Calculated properties

With r2SCAN meta-GGA, we obtain for the (010) face of monoclinic Ga2AlBAs4 (space group Cm) (3.8 Å film) an ionization energy of 5.6 eV.
Calculations on a two-dimensional (2D) nanosheet of monoclinic AsSe2 (space group C2) (1 layer) with r2SCAN meta-GGA yield an ionization energy of 5.5 eV.
With r2SCAN meta-GGA, we obtain for the (001) face of orthorhombic K2Ag2GeS4 (space group Fddd) (15.5 Å film) an ionization energy of 5.1 eV.
With HSE06 hybrid DFT, we obtain for the (11-20) surface of Ba2Ag2AsSb (space group P-6m2) (9.4 Å film) an ionization energy of 3.7 eV.
With DFT (PBEsol), we obtain for the (11-20) face of rhombohedral RbScS2 (space group R-3m) (9.5 Å film) an ionization energy of 4.2 eV.
With HSEsol, we obtain for the (10-10) surface of NaICl2 (space group P63/mmc) (15.2 Å film) an ionization energy of 6.8 eV.
Calculations on the (101) face of tetragonal BaIn2Te4 (space group P4/nbm) (13.6 Å film) with DFT-LDA yield an ionization energy of 5.5 eV.
With r2SCAN meta-GGA, we obtain for the (010) face of monoclinic Ga2Al2PSb3 (space group Cm) (8.4 Å film) an ionization energy of 5.1 eV.